hexagonal lutetium magnesium nitride (LuMg3N3) in P63/mmc, No. 194 | DFT (r2SCAN) | net spin moment: 0.00 μB per atom